Calculated properties

| Compound | Symmetry | Case | expt. | Method | Remark | Result |
|---|---|---|---|---|---|---|
| C7 Cr3 Mo3 N5 W6 | P1 | - | - | PBEsol | - | N(E) within ~0.4 eV of EF 0.326 states/eV per atom; excess enthalpy over a mechanical mixture of P-62m W₂MoCrN₄ and P-62m W₂MoCrC₄ -49.48 meV atom⁻¹ |
| Pt1 Se1 Te1 | P3m1 | neutral platinum antisite on the selenium site, 27-atom host supercell | - | rev-vdW-DF2 | - | N(E) within ~0.4 eV of EF 0.327 states/eV per atom |
| Br2 Hg5 O4 | Ibam | aluminum on the mercury site (site 1 of 3), substitution level 1/20 | - | LDA | - | theoretical ε(lowest unoccupied) − ε(highest occupied) 0.000 eV |
| B1 Rh6 Sc2 | Fm-3m | neutral vacancy on the rhodium sublattice, vs. pure elements, 36 atoms/cell | - | r2SCAN+SOC | doubtful: it includes the strain energy of another functional's geometry | E_f 2.2 eV |
| (100)-oriented ordered In₀.₈Ga₀.₂P₀.₈Sb₀.₂ surface | Imm2 | 8.4 Å slab | - | HSE06 | doubtful: it includes the strain energy of another functional's geometry | γ_surf 0.6 J/m2 |
| Cr2B | I4/mcm | - | - | vdW-DF2 | - | N(E) within ~0.4 eV of EF 0.897 states/eV per atom |
| (110)-oriented Ag1 La1 Y1 Zn1 surface | F-43m | 15.5 Å slab | - | HSE06 | - | theoretical energy band gap 0.0 eV |
| In3GaSb4 | C2 | neutral Sb interstitial, 24-atom cell | - | r2SCAN | doubtful: a label or description may not fit the structure that was computed | N(E) within ~0.4 eV of EF 0.397 states/eV per atom |
| As2 Sb1 Sn4 | I-42m | - | - | PBEsol | - | E_form 0.0 eV atom⁻¹ |
| (110)-oriented Ag1 La1 Zn2 surface | Fm-3m | 9.7 Å slab | - | HSE06 | doubtful: it includes the strain energy of another functional's geometry | γ_surf 0.9 J/m2 |
| tolovkite (IrSbS) | - | bromine on the sulfur site, substitution level 1/8 | - | PBEsol | doubtful: the moment doesn't fit the electron count, so bands are partly filled on this k-mesh | total spin moment per cell 0.606 Bohr magnetons; largest local spin magnetic moment μ_spin 0.051 Bohr magnetons |
| Cl1 H1 S1 Zr1 | R3m | two-dimensional structure, 2-layer stack | - | HSE06+D3 | - | vertical height h between the lowest and highest atoms 10.01 Å; mean layer spacing 6.634 Å |
| Ba3Sc2BiO9 | P-3m1 | neutral Sc-on-Ba antisite (site 1 of 2), 30-atom cell, from the pure elements | - | vdW-DF3-opt1 | doubtful: it includes the strain energy of another functional's geometry | E_f -1.7 eV |
| ordered Ti₅Ge₁.₅Si₁.₅ | Amm2 | neutral vacancy on the titanium sublattice (next to 2 Ge, 3 Si and 10 Ti), 32-atom host supercell | - | r2SCAN | - | N(E) within ~0.4 eV of EF 0.656 states/eV per atom |
| CuAl2-type Ta₂Ni | - | titanium on the nickel site, substitution level 1/8 | - | PET-OMat-S (machine-learned potential) | - | substitutional energy 1.8 eV |
| MnFe2Ni | I4/mmm | - | - | HISS | - | N(E) within ~0.2 eV of EF 0.524 states/eV per atom; spin polarization around the Fermi energy -64.32 %; largest local spin magnetic moment μ_spin 3.747 Bohr magnetons |
| ordered MoS₀.₅Te₁.₅ | P-6m2 | iron on the molybdenum site (site 1 of 3), substitution level 1/12 | - | BEEF-vdW | doubtful | total spin moment per cell 2.085 Bohr magnetons |
| Al4 Pt1 Si1 | P4/mmm | neutral vacancy on the silicon sublattice, vs. pure elements, 24 atoms/cell | - | HSE06 | doubtful: it includes the strain energy of another functional's geometry | E_f 1.0 eV |
| Ca1 Ga4 O7 | C2/c | zinc on the gallium site (site 2 of 2), substitution level 1/8 | - | PBEsol | - | theoretical max. energy gap near EF 2.649 eV; theoretical ε(lowest unoccupied) − ε(highest occupied) 0.000 eV |
| CuInO3 | R3m | - | - | PBEsol | - | V/N 11 A^3/atom |
| In2Al3Sb5 | Imm2 | - | - | rev-vdW-DF2 | - | conduction-band effective mass 0.04 m_e |
| A15 Mo₃Al | Pm-3n | niobium on the aluminum site, Nb doping level: 25% | - | MS-PBEl | doubtful: differences from other cells or methods may come from unequal k-meshes, smearings or other settings | N(E) within ~0.4 eV of EF 0.531 states/eV per atom |
| Ag4Sn | I4/m | (101) surface, 10.6 Å film | - | r2SCAN+D3(BJ)+SOC | doubtful: it includes the strain energy of another functional's geometry | γ_surf 1.2 J/m2 |
| Sc2S | P4/nmm | - | - | SevenNet-l3i5 (machine-learned potential) | - | E_form -1.2 eV atom⁻¹ |
| chalcopyrite CdGeP2 | I-42d | - | formation enthalpy = -97.2 kJ/mol, or -0.252 eV/atom | MS-PBEl | - | E_form -0.1 eV atom⁻¹ |
| ordered LuMo₀.₅W₀.₅N₃ | R3 | - | - | vdW-DF-cx | doubtful: it includes the strain energy of another functional's geometry | E_form -1.3 eV atom⁻¹ |
| 2H-CuAlO2 | P63/mmc | Pt substituting for Al, 1 in 8 | - | r2SCAN | - | length of lattice vector a 2.892 Å; cell parameter along the c axis 11.34 Å; ⟨d⟩ from the doped site to its 6 NNs 2.074 Å; change in cell volume per atom 3.760 % |
| Co7 Cu1 Nb3 Ti1 | Cm | neutral vacancy on the cobalt sublattice (next to 6 Co), 36-atom host supercell | - | PBEsol | - | N(E) within ~0.4 eV of EF 1.332 states/eV per atom; spin polarization around the Fermi energy -5.09 %; total spin moment per cell 3.796 Bohr magnetons; largest local spin magnetic moment μ_spin 0.699 Bohr magnetons |
| Ge3 Y5 | P6₃/mcm | cobalt on the germanium site, Co doping level: 8.33% | - | r2SCAN | - | length of lattice vector a 8.457 Å; cell parameter along the c axis 6.449 Å; ⟨d⟩ from the doped site to its 11 NNs 3.158 Å; change in cell volume per atom -0.521 % |
| CsKNa2TeSe | Pm | - | - | MACE-MPA-0 (machine-learned potential) | - | E_form -1.1 eV atom⁻¹ |
| H2 Sr2 Te1 | C2/m | - | - | HSE06 | - | length of lattice vector a 4.163 Å; cell parameter along the c axis 13.05 Å; ρ_calc 4.479 g cm⁻³; mean nearest-neighbour (NN) spacing 2.689 Å; mean nearest-neighbour (NN) distance of tellurium for a coordination number of 20 3.782 Å |
| (101)-oriented Au4 Cu1 surface | I4/mmm | 11.3 Å slab | Cu0.2Au0.8 (alloy): mean surface energy = 1.14 J/m² (1123 K) | HSE06 | doubtful: it includes the strain energy of another functional's geometry | γ_surf 1.1 J/m2 |